Simulation summary

Q: What does DFT-PBEsol give for Ga2SiGeO6 (space group P31m)?
A: The average electron effective mass is 0.31 m0.

Q: What does DFT-PBEsol give for Y2TaNbO8 (space group P-1)?
A: The average electron effective mass is 2.93 m0.

Q: What does DFT-r2SCAN give for Cd3MgSSe3 (space group P3m1)?
A: The average electron effective mass is 0.14 m0.

Task: estimate the rSCAN result for TeBr4 (space group I4_1/amd).
Answer: average electron effective mass 1.08 m0

Q: What does DFT-r2SCAN give for TlVBr6 (space group F-43m)?
A: The average electron effective mass is 1.29 m0.

Task: estimate the optB88-vdW result for Rb2TeCl4Br2 (space group I4/mmm).
Answer: average electron effective mass 0.47 m0

Task: estimate the DFT-PBEsol result for CsPH (space group C2/m).
Answer: average electron effective mass 0.74 m0

Q: What does DFT-PBEsol give for Ba3Sc4O9 (space group R-3)?
A: The average electron effective mass is 0.84 m0.

Task: estimate the rSCAN result for RbPbBi (space group P63mc) (remark: doubtful).
Answer: average electron effective mass 0.19 m0

Task: estimate the DFT-r2SCAN result for MnNiS2O8 (space group P-3m1) (remark: doubtful).
Answer: average electron effective mass 5.21 m0

Task: estimate the rVV10 result for C6H6N4O2 (space group P-1) ((001) plane strained biaxially by +3%) (remark: doubtful).
Answer: average electron effective mass 3.92 m0

Task: estimate the DFT (LDA) result for AlB3P3As (space group Cm).
Answer: average electron effective mass 0.36 m0